Calculated properties

Si(111)-2×2 with adatoms plus rest atoms, clean, surface Si atom (bonded to 4 Si, and to O of the adsorbate; level with the adsorbate-free surface's top heavy atom) beside intact adsorbed MeOH, adsorbed at an areal density of 0.65/nm²
functional: HSE06 ΔSCF on r²SCAN+rVV10 geometries
remark: the real surface's full reconstruction is left out
BE(Si 2p3/2) relative to E_vac of the surface prior to adsorption (single-line experimental calibration): 105.33 eV
Si 2p3/2 relative binding energy (substrate line set to zero): 1.22 eV

TMS-silylated amorphous SiO2 with 2.1 O-SiMe3 and 2.1 OH per nm², surface Si atom (bonded to O and 2 C, and to O of the adsorbate; 1.2 Å below the adsorbate-free surface's top heavy atom) beside reacted EtCOOH (turned into C4H9O2 (with CH3 from the slab, on Si)), adsorbed at an areal density of 0.69/nm²
functional: HSE06 ΔSCF on r²SCAN+rVV10 geometries
remark: its lab check passed, but had no case like this; one small patch, and a learned potential made the glass; the surface is metastable, as it has a lower form; other products may be lower
BE(Si 2p3/2) relative to E_vac of the surface prior to adsorption (single-line experimental calibration): 106.23 eV
Si 2p3/2 relative binding energy (substrate line set to zero): -2.19 eV